| Compound | Space group | Theory | Result |
|---|---|---|---|
| TaHI6 | P-1 | r2SCAN+rVV10 | mean Ta Bader volume 14.3 Å³; mean H Bader volume 4.9 Å³; mean I Bader volume 43.6 Å³ |
| LaZr3 | P4/mmm | r²SCAN | mean La Bader volume 29.1 Å³; mean Zr Bader volume 25.2 Å³ |
| K3Tl2InI6 | C2/m | r2SCAN+rVV10 | mean K Bader volume 22.8 Å³; mean Tl Bader volume 34.2 Å³; mean In Bader volume 33.3 Å³; mean I Bader volume 56.8 Å³ |
| ScTaO4 | C2/c | r²SCAN | mean Sc Bader volume 8.4 Å³; mean Ta Bader volume 9.2 Å³; mean O Bader volume 12.1 Å³ |
| Ba2Au6GaSi | Fm-3m | r²SCAN | mean Ba Bader volume 26.4 Å³; mean Au Bader volume 28.6 Å³; mean Ga Bader volume 12.8 Å³; mean Si Bader volume 10.2 Å³ |
| Li2MnNpO6 | P1 | r2SCAN+U | mean Li Bader volume 3.1 Å³; mean Mn Bader volume 8.2 Å³; mean Np Bader volume 13.1 Å³; mean O Bader volume 13.7 Å³ |
| SrAsO3 | P1 | r²SCAN | mean Sr Bader volume 18.4 Å³; mean As Bader volume 14.3 Å³; mean O Bader volume 17.1 Å³ |
| FrPaZrTe5 | Pmma | r2SCAN+rVV10 | mean Fr Bader volume 41.5 Å³; mean Pa Bader volume 22.1 Å³; mean Zr Bader volume 15.1 Å³; mean Te Bader volume 40.5 Å³ |
| Nb4Mn3Ru | Pmmm | r²SCAN | mean Nb Bader volume 14.0 Å³; mean Mn Bader volume 14.2 Å³; mean Ru Bader volume 18.6 Å³ |
| Rh(SO4)F | P-1 | r²SCAN | mean Rh Bader volume 11.9 Å³; mean S Bader volume 3.4 Å³; mean O Bader volume 13.6 Å³; mean F Bader volume 12.2 Å³ |
| Sr2Pd3Zn5 | Ibam | r²SCAN | mean Sr Bader volume 18.9 Å³; mean Pd Bader volume 24.4 Å³; mean Zn Bader volume 17.5 Å³ |
| Sc2Ru2Al | Immm | r²SCAN | mean Sc Bader volume 11.2 Å³; mean Ru Bader volume 27.6 Å³; mean Al Bader volume 10.2 Å³ |
| Ag4(SeO4)I2 | Pna21 | r²SCAN | mean Ag Bader volume 20.2 Å³; mean Se Bader volume 8.4 Å³; mean I Bader volume 35.9 Å³; mean O Bader volume 14.8 Å³ |
| double perovskite Sr2ScSbO6 | P21/c | r²SCAN | mean Sr Bader volume 16.1 Å³; mean Sc Bader volume 8.1 Å³; mean Sb Bader volume 8.6 Å³; mean O Bader volume 13.6 Å³ |
| CaPtSi | Pnma | r²SCAN | mean Ca Bader volume 12.6 Å³; mean Pt Bader volume 26.8 Å³; mean Si Bader volume 16.5 Å³ |
| Ti2VMn5B2 | P4/mbm | r²SCAN | mean Ti Bader volume 9.8 Å³; mean V Bader volume 11.3 Å³; mean Mn Bader volume 12.7 Å³; mean B Bader volume 9.9 Å³ |